| crystal | system | functional | remark | result |
|---|---|---|---|---|
| amorphous indium-gallium oxide (1:1 In:Ga) | O atom (bonded to 2 In and 1 Ga; 3.56 Å from the defect) at interstitial H (charge -1; as a hydroxyl; nearest metals In at 2.6 Å, In at 2.7 Å, Ga at 2.8 Å, In at 2.8 Å and In at 3.0 Å) | LAK on r2SCAN geometries | such values missed their lab check; a learned potential made the glass; the structure isn't a minimum in HSE06; metals trap two of the electrons, and in HSE06 such forms are almost never as stable as charge +1; includes a lasting rearrangement of the glass | ¹⁷O QCC (C_Q) 4.50 MHz |
| amorphous InGaZnO4 of low density (5.53 g/cm³) | O atom (bonded to 1 In, 1 Ga and 1 Zn; to 1 In, 1 Ga and 2 Zn without the defect; 1.64 Å from the defect) at interstitial H (charge +1; as a hydroxyl; nearest metals Ga at 2.5 Å, In at 2.7 Å, In at 2.7 Å, In at 2.8 Å and Zn at 3.1 Å) | r²SCAN | such values missed their lab check; a learned potential made the glass; the sign means little, as η is near 1 | ¹⁷O QCC (C_Q) 4.04 MHz; asymmetry parameter of the nuclear quadrupole interaction 1 |